* B4CrTm [No. 55]: DFT-r2SCAN shear modulus G 219 GPa, elastic modulus 489 GPa